[r2SCAN on HSE06 geometries] HfZrO4 [Pc, monoclinic], (La_Hf–Al_Hf) defect complex, polar orthorhombic phase, Hf and Zr in alternate (001) planes, charge -1, spin 1/2, about C1 symmetry, nucleus: Hf with 7 O at 2.08 to 2.20 Å, 3.55 Å from the atom with the most spin (remark: this charge is never the stable one; the isotropic part lacks core polarization): isotropic component of the ¹⁷⁷Hf hyperfine tensor = -12.5 MHz, ¹⁷⁷Hf anisotropic hyperfine parameter b (A∥ = a + 2b) = 0.30 MHz
[ωB97M-V//r2SCAN+rVV10] Si(111) surface covered with adsorbed hydrogen, reaction GeCl2(g) + H* → GeHCl2* (insertion in a surface bond) at a surface Si atom, cell cross-section 1.15 nm² parallel to the surface (remark: not checked against measurements): adsorption energy before reaction, E(adsorbed) − E(separated) = -0.35 eV, energy of the product relative to the separated reactants = -0.87 eV
[r2SCAN+rVV10//rev-vdW-DF2] Si2Cl6* → 2 SiCl3* on Si-terminated NiSi2(111) with 15.6 nm⁻² of preadsorbed Ni, 1.15 nm² of surface per periodic cell (remark: the same calculation in rev-vdW-DF2 missed its lab check on clean surfaces' barriers; only an estimate, as no saddle converged; further bonds break past the saddle): activation energy from the adsorbed reactant = 0.24 eV, activation barrier for the back reaction starting from separately adsorbed products = 2.80 eV, ETS − E(gas-phase reactant) = -1.06 eV
[rev-vdW-DF2] loss of one Cl atom from adsorbed RhCl(PF3)2 to the Rh(211) surface, leaving Rh(PF3)2* and Cl*, at a CH3 precoverage of 7.9 per nm², 1.78 nm² of surface per periodic cell (remark: this method missed its lab check on clean surfaces' barriers; the barrier may be too high, as the path starts above the reactants' lowest state; the saddle has no imaginary mode on a rigid slab; the layer rearranges into a higher form than its reference, and a lower one may exist; the search may have missed a lower arrangement of the layer): ETS − E(gas-phase reactant) = -0.34 eV
[r2SCAN+rVV10 on rescaled r2SCAN geometries] ZrC [Fm-3m, cubic], interstitial B diffusion (remark: not checked against measurements): Em (3D diffusion, without ZPE) = 0.41 eV, ZPE-corrected 3D migration barrier (ZPE from r2SCAN) = 0.41 eV
[r2SCAN on HSE06 geometries] baddeleyite (ZrO2), Co_Zr, spin-5/2 center with charge +2 and roughly C1 symmetry (remark: a lower, rearranged state exists; the ground state is unsure): combined contribution of all cobalt atoms to the net spin magnetisation = 2.34 electrons, combined contribution of all oxygen atoms to the net spin magnetisation = 2.70 electrons, combined contribution of all zirconium atoms to the net spin magnetisation = -0.05 electrons
[ωB97M-V//ωB97X-D3(BJ)] oxidative addition CuI(g) + CH4(g) → CuH(CH3)I(g): Eckart tunnelling factor for the highest-energy transition state of the triplet pathway at 100 °C = 3.8, Eckart tunnelling factor for the highest-energy transition state of the triplet pathway at 200 °C = 2.1, Eckart tunnelling factor for the highest-energy transition state of the triplet pathway at 300 °C = 1.6, Eckart tunnelling factor for the highest-energy transition state of the triplet pathway at 400 °C = 1.4
[PBEsol] single W adatom on the Al(111) surface whose outermost layer is one-quarter Ag (remark: the same calculation in r2SCAN+rVV10 missed its lab check on metal adatoms; the adatom is metastable, as it's lower once it enters or rearranges the surface; functionals disagree on its spin; the added element's arrangement is assumed): adsorption energy referenced to the isolated gas-phase atom (negative if bound) = -3.997 eV
[TASK] an O vacancy near the interface of HfO2 on Ge(001), 0.2 Å into the amorphous HfO2 from interface 2, the lower (001) face of Ge against HfO2, at a site bonded to 2 Ge + 1 Hf (remark: one site in one model; one charge is only metastable; includes a wider rearrangement of the stack; the same calculation in HSE06 missed its lab check): defect level (0/-1) above EV of germanium = 1.69 eV, defect level (0/-2) above EV of germanium = 1.18 eV
[r2SCAN ΔSCF] amorphous phase of In-Ga-Zn-O with 10:1:1 cation stoichiometry, In atom (neighbours O at 2.08, 2.14, 2.24 and 2.28 Å; H at 1.87 Å; nearest metal In at 3.12 Å; 1.87 Å from the defect) at an O vacancy holding one H (charge +1; as H on metal; the missing O was bonded to 3 In and 1 Zn; nearest metals In at 2.2 Å, In at 2.3 Å, Zn at 2.7 Å, In at 2.7 Å and Zn at 3.6 Å) (remark: not checked against measurements; a learned potential made the glass; without the cell's charged background, about 0.2 eV higher per unit of positive charge): In 3d BE shift vs. mean In BE of the defect-free film = 0.56 eV
[ωB97M-V/SMD//B3LYP-D4 with no outer waters] aqueous [Cr(C5H7O2)(OH)(H2O)3]⁺, octahedral, quartet, ligand bound by 2 carbonyl O; ligand, in any protonation state: acetylacetonate: Wiberg bond order from chromium to the ligand's carbonyl O = 0.45, Cr-OH bond order (Wiberg) = 0.66, WBI_min(Cr–OH2) = 0.23, highest WBI among the Cr–H2O bonds = 0.27
[HSE06] ZrSiO4 [I41/amd], vacancy of O, charge +1, spin 1/2, about Cs symmetry, nucleus: Zr with 8 O at 2.11 to 2.29 Å, 3.66 Å from the atom with the most spin (remark: this charge is never the stable one): CQ(⁹¹Zr) = 22.4 MHz, asymmetry of the EFG tensor = 0.51, integrated spin magnetization in the atom's Voronoi volume = 0.010 electrons, s-orbital spin population in the atom's PAW sphere = 0.003 electrons, Np↑ − Np↓ in the atom's PAW sphere = 0.001 electrons, d-orbital spin population in the atom's PAW sphere = 0.006 electrons